| Crystal | Symmetry | Case | Method | Remark | Result |
|---|---|---|---|---|---|
| ZnRu5Nb4 | #123 | (101) face, 12.3 Å film | PBEsol | - | surface energy 2.77 J/m2 |
| SiP2 | - | germanium at the phosphorus position (Ge_P) (site 2 of 4) in a sheet, 1 in 32 | LDA | - | calculated widest gap near the Fermi level 0.762 eV; calculated gap between filled and empty levels 0.066 eV |
| Sn3TiS8 | #156 | neutral antisite sulfur on the tin sublattice (S_Sn) (site 3 of 3), 48-atom cell, from the pure elements | LDA | doubtful: it includes the strain energy of another functional's geometry | formation energy 2.47 eV |
| chalcostibite CuSbS2 | Pnma | Si substituting for S (3-fold site), 1 in 16 | r2SCAN | doubtful | substitution energy 2.48 eV |
| ZrPdAg | P63/mmc | neutral Zr-on-Pd antisite, 36-atom cell | mBEEF | - | density of states within about 0.4 eV of the Fermi level 0.716 states/eV per atom |
| TiScLa2O6 | #14 | (010) face, 8.5 Å film | r2SCAN | - | magnetic moment 0.10 μB/atom |
| TlCs2Sb | #44 | (010) face, 9.4 Å film | HSE06 | - | mean distance to the nearest neighbour 3.405 Å; distance between the film's outermost nuclei 8.017 Å; shortest distance between two atoms 2.967 Å |
| Ti2Ag | I4/mmm | Y substituting for Ag, 1 in 9 | r2SCAN | - | density of states within about 0.4 eV of the Fermi level 0.863 states/eV per atom |
| Ca4Ag3Bi | R-3m | - | PBEsol | - | volume 25.5 Å³/atom |
| Al7Ag2CaSr2 | #12 | - | PBEsol+D3(BJ) | - | density of states within about 0.4 eV of the Fermi level 0.413 states/eV per atom |
| Ba3SiO5 | #140 | gold at the silicon position (Au_Si), 1 in 4 | HSE06 | - | calculated gap between filled and empty levels 0.575 eV; net spin moment of the cell 1 μB; largest spin moment on one atom 0.191 μB |
| ScY4S4 | #87 | indium at the scandium position (In_Sc), 1 in 4 | r2SCAN | - | density of states within about 0.4 eV of the Fermi level 0.503 states/eV per atom |
| PtSe2 | #166 | two-dimensional structure, 2 layers | HSE06+D3 | - | ionization potential 5.71 eV |
| D019 Ir3Mo | - | (10-10) face, 9.5 Å film | PBEsol | - | surface energy 3.21 J/m2 |
| SnZnCs2Se4 | #121 | - | PBEsol | - | bulk modulus 22 GPa |
| CsGaBr4 | Pnma | neutral Br vacancy (site 1 of 3), 24-atom cell | optB88-vdW | - | net spin moment of the cell 1.001 μB; largest spin moment on one atom 0.302 μB |
| AlZnMg6 | #12 | neutral antisite magnesium on the aluminum sublattice (Mg_Al), 32-atom cell | r2SCAN | - | mean outward shift of the defect site's first shell of neighbours 0.033 Å; largest shift of a host atom 0.053 Å |
| ordered Sb2Se0.5Te2.5 | #44 | - | r2SCAN | - | density of states within about 0.2 eV of the Fermi level 0.639 states/eV per atom |
| Ag2Pd6Pt | #12 | - | r2SCAN | - | lattice constant a 8.781 Å; lattice constant b 3.956 Å; lattice constant c 8.394 Å; density 12.52 g/cm³; mean distance to the nearest neighbour 2.764 Å; β of the conventional cell 107.3 ° |
| Sr5Al6 | P-6m2 | La substituting for Sr (14-fold site), 1 in 20 | HSE06 | doubtful: it includes the strain energy of another functional's geometry | substitution energy -0.81 eV |
| TaCdZnN3 | #12 | - | PET-OMAD-S (machine-learned potential) | - | highest zone-centre vibration of the computed cell 674.5 cm⁻¹ |
| W3Nb13 | #38 | neutral niobium vacancy (V_Nb) (site 3 of 7), 32-atom cell, Nb-rich | HSE06 | doubtful: it includes the strain energy of another functional's geometry | formation energy 3.43 eV |
| Al2AuZr2 | #127 | palladium at the gold position (Pd_Au), 1 in 8 | SevenNet-0 (machine-learned potential) | - | substitution energy -0.21 eV |
| CuSc3 | #62 | - | r2SCAN+D3(BJ)-ATM | - | volume 20.5 Å³/atom |